Bi4PdRh (P4/mmm), Pb-on-Bi substitution, sublattice concentration 1/16; HSE; substitution energy E_sub: 0.29 eV
NiAs-type scandium monotelluride, (11-20) slab, 18.2-Å-thick slab; HSE; mean density of states in a window of roughly ±0.2 eV centred on EF: 0.501 states/eV per atom
S2Se4Zr3, Bi-on-Se substitution (site 1 of 2) in a sheet, sublattice concentration 1/12; GGA-PBEsol; substitution energy E_sub: 2.52 eV
Al8RhRu3 (Immm); SevenNet-l3i5 (machine-learned potential); incompressibility: 143 GPa